DFT results

An O atom (bonded to 2 In, 1 Ga and 1 Zn at 1.99 to 2.20 Å) in melt-quenched amorphous InGaZnO4 (quench rate 270 K/ps) (pristine, quenched model 8) was studied in r2SCAN with semicore states (remark: such values missed their lab check; a learned potential made the glass), where its ¹⁷O NMR quadrupolar coupling parameter C_Q equals -2.55 MHz.